Calculated properties

* Hf2ZrS4Se2 [Cm]: PBE+D3(BJ) crystal density 5.988 g/cm³, nearest-neighbor distance averaged over all atoms 2.565 Å, cell parameter a 13.36 Å, unit-cell parameter b 3.655 Å, unit-cell parameter c 8.625 Å, β (conventional cell) 104.7 °
* orthorhombic YScB4 [Pmmm]: r2SCAN crystal density 4.393 g/cm³, nearest-neighbor distance averaged over all atoms 2.087 Å, average distance from Sc to its 12 nearest neighbors 2.606 Å, average distance from Y to its 12 nearest neighbors 2.653 Å